| Crystal | Symmetry | System | Functional | Remark | Isotropic ²⁷Al hyperfine coupling a [MHz] | Axial ²⁷Al hyperfine coupling b (A∥ = a + 2b) [MHz] |
|---|---|---|---|---|---|---|
| wurtzite AlN | P63mc | Ge on Al's site next to Ge on Al's site, charge -1, spin 1/2, about Cs symmetry, nucleus: Al with 4 N at 1.82 to 1.90 Å, 4.42 Å from the atom with the most spin, mean of 2 alike | DD-PBE0 on HSE06 geometries | this charge is never the stable one; the isotropic part lacks core polarization | 6.40 | 0.18 |
| theta-alumina | - | hafnium–vacancy complex (Hf(Al)–V(Al)), charge 0, spin 1, on the Al site with 4 O at a mean 1.77 Å and the Al site with 4 O at a mean 1.77 Å, about Cs symmetry, nucleus: Al with 6 O at 1.86 to 2.02 Å, 1.89 Å from the atom with the most spin, mean of 2 alike | HSE06 | the ground state is unsure; the isotropic part lacks core polarization | -10.9 | 0.57 |